Simulation summary

According to r²SCAN, Na2Zr2Sb2O (I4/mmm) has an atomic volume of 23.1 A^3/atom.